A 2D sheet of TaMoSe₄ in Pmma (4-layer) was studied in HISS, where its work function φ equals 5.82 eV.
Within HISS, the (001) face of Au₆CuIn₂ in P4₂/mnm (8.0 Å thick film) is found to have a work function φ of 4.53 eV.
Within PBEsol, the (001) face of orthorhombic perovskite CaIrO₃ (5.3 Å thick film) is found to have a work function φ of 4.40 eV.
The (10-10) surface of Ti6CuTe2 in P-62m (18.3 Å film) was studied in LDA, where its work function φ equals 3.73 eV.